DFT results

According to AM05, RbIn2TiCl6 in R3 (+1.5% biaxial strain in (0001), no Poisson relaxation) has a total magnetic moment per atom of 0.10 μB/atom.
According to r²SCAN, Mg2Y2MnS6 in C2/m has a total magnetic moment per atom of 0.45 μB/atom.
At the HSE level, Sc2MnVO6 in R3 shows a total magnetic moment per atom of 0.60 μB/atom.
According to GGA-PBEsol, Fe7Ni3 in C2/m has a total magnetic moment per atom of 1.76 μB/atom. Experiment gives Fe0.7Ni0.3 (alloy, fcc, Fm-3m) a saturation moment per atom of 1.16 μB (powder, 5 K, 5 μm single-crystal particles, magnetization curve extrapolation).
According to OFR2, MoFe2Pt3 in P4/mmm (-0.8% (001) biaxial strain) has a total magnetic moment per atom of 1.10 μB/atom.
According to HSE, Cs2RbCuF6 in Fm-3m has a total magnetic moment per atom of 0.20 μB/atom.
At the HSEsol level, Mg2RuFeO6 in R3 (R3 atomic arrangement with 100% mixed pairs) (remark: doubtful: the run may have ended in a false, metastable or unconverged electronic or spin state) shows a total magnetic moment per atom of 0.40 μB/atom.
At the TM level, Fe3Ir in P4/mmm (+1.2% (001) biaxial strain) shows a total magnetic moment per atom of 2.25 μB/atom.
At the GGA-PBEsol level, ScNiO3 in R-3c shows a total magnetic moment per atom of 0.13 μB/atom.
At the LDA level, FeRhPdMn in I-4m2 shows a total magnetic moment per atom of 0.01 μB/atom.
At the HSE level, Cr3AlN2 in P6_3/mmc (lattice fixed to that of Ti3AlN2) shows a total magnetic moment per atom of 1.43 μB/atom.
At the HSE level, MnFe3PtNi in Pmm2 shows a total magnetic moment per atom of 2.32 μB/atom.